Simulation summary

formula, space group, system, functional, remark, result
trigonal Y3PdIn5 intermetallic, "P31m, #157", "neutral In monovacancy (VIn) (12-fold site), periodic cell with 27 atoms", DFT-PBEsol, -, DOS near E_F (about ±0.4 eV) 0.420 states/eV per atom
trigonal AuCuSn2 intermetallic, "P3m1, #156", "In replacing Sn (InSn) (site 4 of 8), substituted fraction x = 1/24", DFT-r2SCAN, -, DOS near E_F (about ±0.4 eV) 0.324 states/eV per atom
tetragonal Fe3Pt4Cu intermetallic, "P4/mmm, #123", -, DFT-PBEsol, -, DOS near E_F (about ±0.4 eV) 0.775 states/eV per atom; spin polarization P close to the Fermi level -19.33 %; Voigt–Reuss–Hill shear modulus 100.7 GPa; VRH-averaged elastic modulus E 263.5 GPa; elastic stiffness constant C11 412.3 GPa; elastic stiffness constant C12 102.5 GPa
tetragonal YZrBi intermetallic, "I4/mmm, #139", "Sn replacing Bi (SnBi), substituted fraction x = 1/10", DFT (LDA), -, DOS near E_F (about ±0.4 eV) 0.992 states/eV per atom
trigonal TaW3S7Te, "P3m1, #156", "Br replacing S (BrS) (site 4 of 7), substituted fraction x = 1/28", MS0, -, DOS near E_F (about ±0.4 eV) 0.279 states/eV per atom
tetragonal iron boride (Fe3B2), "P4/mbm, #127", "Ni replacing Fe (NiFe) (4-fold site), substituted fraction x = 1/24", WC, -, DOS near E_F (about ±0.4 eV) 0.748 states/eV per atom; spin polarization P close to the Fermi level -22.12 %; net μ_spin per cell 44.27 μ_B; maximum site-projected spin moment 2.169 μ_B
orthorhombic Fe5Ag2Pt2Ni intermetallic, "Pmm2, #25", -, HISS, -, DOS near E_F (about ±0.4 eV) 0.303 states/eV per atom; spin polarization P close to the Fermi level -41.25 %; maximum site-projected spin moment 3.430 μ_B
cubic ZrAu2Ga intermetallic, "Fm-3m, #225", "Cu replacing Au (CuAu), substituted fraction x = 1/16", DFT-r2SCAN, -, DOS near E_F (about ±0.4 eV) 0.325 states/eV per atom
G-phase Ti6Co7Al16, -, "Ir replacing Co (IrCo) (site 1 of 2), substituted fraction x = 1/7", DFT-PBEsol, -, DOS near E_F (about ±0.4 eV) 0.736 states/eV per atom
BaAuGe, P63/mmc, "Rb substituting for Ba, 12.5% Rb", DFT-r2SCAN, -, DOS near E_F (about ±0.4 eV) 0.656 states/eV per atom
monoclinic ScPdGa4 intermetallic, "P21/m, #11", "Hg replacing Ga (HgGa) (10-fold site), substituted fraction x = 1/16", DFT-r2SCAN, -, DOS near E_F (about ±0.4 eV) 0.292 states/eV per atom
tetragonal Mg9InGa2 intermetallic, "P4/mmm, #123", -, DFT-r2SCAN, -, DOS near E_F (about ±0.4 eV) 0.370 states/eV per atom
monoclinic Au3Sn2Bi2 intermetallic, "C2/m, #12", "As replacing Bi (AsBi), 12.5% As doping", DFT-PBEsol, -, DOS near E_F (about ±0.4 eV) 0.393 states/eV per atom
rhombohedral Y8GeSe3S3, "R-3m, #166", "neutral interstitial C (C_i), periodic cell with 30 atoms", DFT-HSE06, -, DOS near E_F (about ±0.4 eV) 0.325 states/eV per atom
orthorhombic Ti2TaAl9 intermetallic, "Fmmm, #69", -, DFT-HSE06, -, DOS near E_F (about ±0.4 eV) 0.258 states/eV per atom
hexagonal hafnium nitride, "P63/mmc, #194", "O replacing N (ON), substituted fraction x = 1/16", DFT-r2SCAN, -, DOS near E_F (about ±0.4 eV) 0.186 states/eV per atom
tetragonal TiTa2W5 intermetallic, "I4/mmm, #139", -, DFT-r2SCAN, -, DOS near E_F (about ±0.4 eV) 0.829 states/eV per atom
trigonal NiCuAl3 intermetallic, "P3m1, #156", "neutral antisite Cu on the Ni sublattice (CuNi), periodic cell with 30 atoms", DFT-PBEsol, -, DOS near E_F (about ±0.4 eV) 0.213 states/eV per atom
rhombohedral HfTa2Nb2 intermetallic, "R-3m, #166", "neutral Nb monovacancy (VNb), periodic cell with 35 atoms", MGGAC, -, DOS near E_F (about ±0.4 eV) 1.170 states/eV per atom
cubic WIr7 intermetallic, "Fm-3m, #225", "neutral antisite Ir on the W sublattice (IrW), periodic cell with 32 atoms", OFR2, -, DOS near E_F (about ±0.4 eV) 0.831 states/eV per atom
Ta2NbSb, P42/mmc, "Cr substituting for Nb, 1 in 8", DFT-PBEsol, -, DOS near E_F (about ±0.4 eV) 0.507 states/eV per atom
MnFe4PdNi4, P4mm, "Co substituting for Ni (site 3 of 4), 12.5% Co", DFT-r2SCAN, -, DOS near E_F (about ±0.4 eV) 0.652 states/eV per atom; spin polarization P close to the Fermi level -56.23 %; net μ_spin per cell 37.3 μ_B; maximum site-projected spin moment 3.713 μ_B
trigonal niobium tin sulfide (Nb6SnS8), "P-3, #147", "Cl replacing S (ClS) (4-fold site), substituted fraction x = 1/24", DFT-HSE06, -, DOS near E_F (about ±0.4 eV) 0.141 states/eV per atom
rhombohedral vanadium manganese silicide (V3Mn4Si), "R-3m, #166", "Nb replacing vanadium (Nb_V) (8-fold site), substituted fraction x = 1/12", DFT-r2SCAN, doubtful, DOS near E_F (about ±0.4 eV) 0.417 states/eV per atom; spin polarization P close to the Fermi level -69.75 %; net μ_spin per cell 4.245 μ_B; maximum site-projected spin moment 1.472 μ_B
ScHf2B6, P-31m, "neutral Sc-on-Hf antisite, 27-atom cell", DFT-PBEsol, doubtful, DOS near E_F (about ±0.4 eV) 0.205 states/eV per atom
NaTi5Se8, C2/m, -, HSEsol, -, DOS near E_F (about ±0.4 eV) 0.401 states/eV per atom
LaYbS3, Cmcm, -, r²SCAN+D3(BJ)-ATM, -, DOS near E_F (about ±0.4 eV) 2.567 states/eV per atom
rhombohedral palladium nickel selenide (Pd3NiSe6), "R3, #146", "S replacing Se (SSe) (site 1 of 2), substituted fraction x = 1/24", DFT-PBEsol, doubtful, DOS near E_F (about ±0.4 eV) 0.495 states/eV per atom
rhombohedral In3GaP2Sb2, "R3m, #160", "neutral antisite In on the Ga sublattice (InGa), periodic cell with 32 atoms", r²SCAN+D3(BJ), -, DOS near E_F (about ±0.4 eV) 0.032 states/eV per atom
trigonal nickel monoaluminide, "P-3m1, #164", "neutral antisite Al on the Ni sublattice (AlNi) (next to 3 Al and 9 Ni), periodic cell with 54 atoms", DFT-PBEsol, -, DOS near E_F (about ±0.4 eV) 0.989 states/eV per atom; spin polarization P close to the Fermi level -17.21 %; maximum site-projected spin moment 0.405 μ_B
cubic PdCu7 intermetallic, "Fm-3m, #225", "Ag replacing Pd (AgPd), substituted fraction x = 1/4", DFT-r2SCAN, -, DOS near E_F (about ±0.4 eV) 0.270 states/eV per atom
rhombohedral V3Cr2Al2 intermetallic, "R-3m, #166", "neutral Cr monovacancy (v_Cr), periodic cell with 28 atoms", GAM, doubtful, DOS near E_F (about ±0.4 eV) 0.888 states/eV per atom; spin polarization P close to the Fermi level 10.62 %; net μ_spin per cell 2.661 μ_B; maximum site-projected spin moment 1.909 μ_B